cubic silver antimonate in Pn-3 by r2SCANh -> formation energy -1.11 eV/atom
monoclinic VCuRb2O4 in C2/c by r²SCAN -> formation energy -2.01 eV/atom